Computed values

Compound; Space group; System; Theory; Remark; Result
AlN; -; Ta interstitial, charge +5, no free-carrier scattering, 1e20 defects/cm³, averaged over directions; HSE06 (partly with r2SCAN force constants) + T-matrix and Boltzmann transport; "the same calculation in r2SCAN missed its lab check on dopants that give free carriers; the defect's scattering is probably a little low"; "lattice thermal conductivity κ_L at 300 K for a boundary mean free path of 20 nm 19.8 W/(m K); lattice thermal conductivity κ_L at 300 K for a boundary mean free path of 100 nm 32.5 W/(m K); lattice thermal conductivity κ_L at 300 K for a boundary mean free path of 1000 nm 45.2 W/(m K)"
GaN; -; Ru incorporated on the Ga sublattice, charge +1, no free-carrier scattering, 1e20 defects/cm³, averaged over directions; HSE06 (partly with r2SCAN force constants) + T-matrix and Boltzmann transport; "the same calculation in r2SCAN missed its lab check on dopants that give free carriers; the defect's scattering is probably a little low; from a small supercell, whose images affect the defect strongly"; "lattice thermal conductivity κ_L at 300 K for a boundary mean free path of 20 nm 17.6 W/(m K); lattice thermal conductivity κ_L at 300 K for a boundary mean free path of 100 nm 40.3 W/(m K); lattice thermal conductivity κ_L at 300 K for a boundary mean free path of 1000 nm 81.6 W/(m K)"
MgO; -; Se incorporated on the O sublattice, neutral, 1e20 defects/cm³; r2SCAN + T-matrix and Boltzmann transport; this method missed its lab check; "lattice thermal conductivity κ_L at 300 K for a boundary mean free path of 20 nm 14.9 W/(m K); lattice thermal conductivity κ_L at 300 K for a boundary mean free path of 100 nm 22.2 W/(m K); lattice thermal conductivity κ_L at 300 K for a boundary mean free path of 1000 nm 29.6 W/(m K)"
cubic BAs; F-43m; interstitial Cr, neutral; PBEsol (partly with r2SCAN force constants) + T-matrix and Boltzmann transport; "the same calculation in r2SCAN missed its lab check; from a small supercell, whose images affect the defect strongly"; "κ_L at 300 K with 1 × 10¹⁷ defects/cm³ 1210 W/(m K); lattice thermal conductivity (LTC) with 1 × 10^18 defects/cm^3 at T = 300 K 941 W/(m K); phonon contribution to the thermal conductivity at 300 K with 1 × 10¹⁹ defects per cm³ 370 W/(m K); lattice thermal conductivity at 300 K for a defect concentration of 1 × 10²⁰ cm⁻³ 118 W/(m K); lattice part of the thermal conductivity at 300 K with 1 × 10²¹ defects per cm³ 49.7 W/(m K)"
Si; -; Zn interstitial, charge +1, 1 unpaired electron, no free-carrier scattering, 1e20 defects/cm³; PBEsol (partly with r2SCAN force constants) + T-matrix and Boltzmann transport; "the same calculation in r2SCAN missed its lab check on dopants that give free carriers; leaves out scattering by the defect's spin or reorientation"; κ_L (300 K, massless defect, IFC perturbation only) 106 W/(m K)
InP; -; V_In, charge -3, no free-carrier scattering; HSE06 (partly with r2SCAN force constants) + T-matrix and Boltzmann transport; "the same calculation in r2SCAN missed its lab check on dopants that give free carriers; the defect's scattering is probably a little low; the change in the bonds probably reaches beyond the atoms calculated; from a small supercell, whose images affect the defect strongly; a lower structure may have been missed; this charge state may not be the stable one"; "κ_L at 300 K with 1 × 10¹⁷ defects/cm³ 70.8 W/(m K); lattice thermal conductivity (LTC) with 1 × 10^18 defects/cm^3 at T = 300 K 64.2 W/(m K); phonon contribution to the thermal conductivity at 300 K with 1 × 10¹⁹ defects per cm³ 40.4 W/(m K); lattice thermal conductivity at 300 K for a defect concentration of 1 × 10²⁰ cm⁻³ 16.6 W/(m K)"
3C-CSi; -; Al incorporated on the C sublattice, charge +1, 2 unpaired electrons, no free-carrier scattering; r2SCAN + T-matrix and Boltzmann transport; "this method missed its lab check on dopants that give free carriers; the defect's scattering is probably a little low; leaves out scattering by the defect's spin or reorientation; may not be converged in the phonon mesh; rough, as it's largely extrapolated to long waves; rough, as its electronic state depends on the k-points"; lattice part of the thermal conductivity at 300 K with 1 × 10²¹ defects per cm³ 71.5 W/(m K)
B3 AlP; -; O interstitial, charge -2, no free-carrier scattering, 1e20 defects/cm³; HSE06 (partly with r2SCAN force constants) + T-matrix and Boltzmann transport; "the same calculation in r2SCAN missed its lab check on dopants that give free carriers; the defect's scattering is probably a little low"; κ_L (300 K, massless defect, IFC perturbation only) 52.2 W/(m K)
AsGa; -; Al incorporated on the Ga sublattice, neutral; PBEsol (partly with r2SCAN force constants) + T-matrix and Boltzmann transport; the same calculation in r2SCAN missed its lab check; "κ_L at 300 K with 1 × 10¹⁷ defects/cm³ 35.9 W/(m K); lattice thermal conductivity (LTC) with 1 × 10^18 defects/cm^3 at T = 300 K 35.9 W/(m K); phonon contribution to the thermal conductivity at 300 K with 1 × 10¹⁹ defects per cm³ 35.4 W/(m K); lattice thermal conductivity at 300 K for a defect concentration of 1 × 10²⁰ cm⁻³ 32.1 W/(m K); lattice part of the thermal conductivity at 300 K with 1 × 10²¹ defects per cm³ 20.7 W/(m K)"
monoclinic HfO2; P21/c; Si on Hf's site, charge -2, no free-carrier scattering, 1e20 defects/cm³, axes a < b < c; r2SCAN + T-matrix and Boltzmann transport; "this method missed its lab check on dopants that give free carriers; the defect's scattering is probably a little low; the host's anharmonic force constants fit less well than usual"; "lattice contribution to the thermal conductivity parallel to a at 300 K 10.8 W/(m K); κ_L along b at 300 K 11.9 W/(m K); lattice thermal conductivity κ_L along c* at 300 K 9.17 W/(m K)"
zincblende GeSi; -; N incorporated on the Ge sublattice, ordered model, charge -1, N relaxed off the site, no free-carrier scattering; r2SCAN + T-matrix and Boltzmann transport; "this method missed its lab check on dopants that give free carriers; the real, disordered material conducts heat much less well; its structure depends on the supercell's size"; "κ_L at 300 K with 1 × 10¹⁷ defects/cm³ 126 W/(m K); lattice thermal conductivity (LTC) with 1 × 10^18 defects/cm^3 at T = 300 K 113 W/(m K); phonon contribution to the thermal conductivity at 300 K with 1 × 10¹⁹ defects per cm³ 75.7 W/(m K); lattice thermal conductivity at 300 K for a defect concentration of 1 × 10²⁰ cm⁻³ 30.0 W/(m K)"
beta-N4Si3; -; Al incorporated on the Si sublattice, charge -1, no free-carrier scattering, 1e20 defects/cm³, averaged over directions; PBEsol (partly with r2SCAN force constants) + T-matrix and Boltzmann transport; "the same calculation in r2SCAN missed its lab check on dopants that give free carriers; the defect's scattering is probably a little low; this method makes the pure crystal's conductivity far too high"; lattice thermal conductivity at 300 K with defect scattering from force-constant changes only 129 W/(m K)
diamond (C); -; H substitutional, charge +1, H relaxed off the site, no free-carrier scattering, 1e20 defects/cm³; HSE06 (partly with r2SCAN force constants) + T-matrix and Boltzmann transport; "the same calculation in r2SCAN missed its lab check on dopants that give free carriers; from a small supercell, whose images affect the defect strongly"; "lattice thermal conductivity at 300 K with defect scattering from the mass difference only 1850 W/(m K); lattice thermal conductivity at 300 K with defect scattering from force-constant changes only 678 W/(m K)"
CdTe; -; -; HSE06 (partly with r2SCAN force constants) + Boltzmann transport (3- and 4-phonon and isotope scattering); well above measurements, though those samples conduct poorly; "lattice thermal conductivity κ_L at 300 K for a boundary mean free path of 20 nm 1.46 W/(m K); lattice thermal conductivity κ_L at 300 K for a boundary mean free path of 100 nm 2.83 W/(m K); lattice thermal conductivity κ_L at 300 K for a boundary mean free path of 1000 nm 5.03 W/(m K)"
bixbyite In2O3; Ia-3; Se on O's site, neutral, 1e20 defects/cm³; HSE06 (partly with r2SCAN force constants) + T-matrix and Boltzmann transport; the same calculation in r2SCAN missed its lab check; "lattice thermal conductivity at 300 K with defect scattering from the mass difference only 12.4 W/(m K); lattice thermal conductivity at 300 K with defect scattering from force-constant changes only 10.9 W/(m K)"
β-Ga2O3; C2/m; V_O, fourfold O site, charge +2, no free-carrier scattering, 1e20 defects/cm³, axes b < c < a; PBEsol (partly with r2SCAN force constants) + T-matrix and Boltzmann transport; "the same calculation in r2SCAN missed its lab check on dopants that give free carriers; the defect's scattering is probably a little low; a lower structure may have been missed; this charge state may not be the stable one"; "lattice contribution to the thermal conductivity parallel to a at 300 K 10.6 W/(m K); κ_L along b at 300 K 17.0 W/(m K); lattice thermal conductivity κ_L along c* at 300 K 14.1 W/(m K)"
sapphire (Al2O3); -; Mg incorporated on the Al sublattice, charge -1, no free-carrier scattering, 1e20 defects/cm³, averaged over directions; r2SCAN + T-matrix and Boltzmann transport; "this method missed its lab check on dopants that give free carriers; the defect's scattering is probably a little low"; lattice thermal conductivity at 300 K with defect scattering from force-constant changes only 37.9 W/(m K)
AlAs; -; Co incorporated on the Al sublattice, charge -1, 3 unpaired electrons, no free-carrier scattering; PBEsol (partly with r2SCAN force constants) + T-matrix and Boltzmann transport; "the same calculation in r2SCAN missed its lab check on dopants that give free carriers; the defect's scattering is probably a little low; leaves out scattering by the defect's spin or reorientation"; "κ_L at 300 K with 1 × 10¹⁷ defects/cm³ 70.5 W/(m K); lattice thermal conductivity (LTC) with 1 × 10^18 defects/cm^3 at T = 300 K 70.2 W/(m K); phonon contribution to the thermal conductivity at 300 K with 1 × 10¹⁹ defects per cm³ 67.4 W/(m K); lattice thermal conductivity at 300 K for a defect concentration of 1 × 10²⁰ cm⁻³ 51.1 W/(m K); lattice part of the thermal conductivity at 300 K with 1 × 10²¹ defects per cm³ 23.3 W/(m K)"
AlSb; -; Sn incorporated on the Al sublattice, charge +1, no free-carrier scattering, 1e20 defects/cm³; r2SCAN + T-matrix and Boltzmann transport; this method missed its lab check on dopants that give free carriers; lattice thermal conductivity at 300 K with defect scattering from the mass difference only 34.6 W/(m K)
Ge; -; Zr substitutional, neutral, Zr relaxed off the site, 1e20 defects/cm³; PBEsol (partly with r2SCAN force constants) + T-matrix and Boltzmann transport; "the same calculation in r2SCAN missed its lab check; from a small supercell, whose images affect the defect strongly; the host's gap nearly or wholly closes in this functional"; "lattice thermal conductivity κ_L at 300 K for a boundary mean free path of 20 nm 4.92 W/(m K); lattice thermal conductivity κ_L at 300 K for a boundary mean free path of 100 nm 8.14 W/(m K); lattice thermal conductivity κ_L at 300 K for a boundary mean free path of 1000 nm 12.9 W/(m K)"
GaInO4Zn; R3m; ordered model, averaged over directions; PBEsol (partly with r2SCAN force constants) + Boltzmann transport (3- and 4-phonon and isotope scattering); "not checked against measurements; the real, disordered material conducts heat much less well"; "lattice thermal conductivity κ_L at 300 K for a boundary mean free path of 20 nm 5.47 W/(m K); lattice thermal conductivity κ_L at 300 K for a boundary mean free path of 100 nm 9.84 W/(m K); lattice thermal conductivity κ_L at 300 K for a boundary mean free path of 1000 nm 16.7 W/(m K)"